Simulation summary

Within RPBE on rescaled rev-vdW-DF2 geometries, subsurface nitrogen occupying an interstitial position in Rh(100) (3 N adatoms per cell (5.2 nm⁻²), the most weakly bound one moved to its preferred site between 2.15 and 4.3 Å deep while the rest remain adsorbed) (remark: the same calculation in rev-vdW-DF2 missed its lab check on pure metals) is found to have a relative energy (on-surface nitrogen taken as zero) of 2.03 eV.
subsurface N_i below the stepped Mo(321) surface (3 N adatoms per cell (5.4 nm⁻²), the most weakly bound one moved to its preferred site between 2.15 and 4.3 Å deep while the rest remain adsorbed) was studied in r2SCAN+rVV10 on rescaled rev-vdW-DF2 geometries (remark: the same calculation in rev-vdW-DF2 missed its lab check on pure metals; a whole plane shifted sideways, so it may depend on the slab's size), where its relative energy (on-surface nitrogen taken as zero) equals 1.79 eV.